DFT results

At the r2SCAN level, PtCu4Au2 (I4/mmm) shows an average interband ε₂ between 800 and 2500 nm of 40.
At the r2SCAN level, Mo3N2 (R-3m) shows an average interband ε₂ between 800 and 2500 nm of 35.
According to r2SCAN, V5MoRu4 (P4/mmm) has an average interband ε₂ between 800 and 2500 nm of 43.
At the r2SCAN level, Pd5Ga2 (Pnma) shows an average interband ε₂ between 800 and 2500 nm of 51.
At the r2SCAN level, Y6IrZn5 (Cmmm) shows an average interband ε₂ between 800 and 2500 nm of 28.
At the r2SCAN level, TaNbAl6 (P4/mmm) shows an average interband ε₂ between 800 and 2500 nm of 12.
At the r2SCAN level, LaRh4Sn6 (I-42m) shows an average interband ε₂ between 800 and 2500 nm of 16.
According to r2SCAN, Pd4Zn3 (R-3) has an average interband ε₂ between 800 and 2500 nm of 37.
At the r2SCAN level, Sc5RuAg4 (P4/mmm) shows an average interband ε₂ between 800 and 2500 nm of 18.
At the r2SCAN+rVV10 level, BaLa4Te5 (C2/m) shows an average interband ε₂ between 800 and 2500 nm of 7.0.
According to r2SCAN, Ti2Zn3Ga (Pmm2) has an average interband ε₂ between 800 and 2500 nm of 31.
According to r2SCAN, ScZrPt2Sn2 (R3m) has an average interband ε₂ between 800 and 2500 nm of 9.1.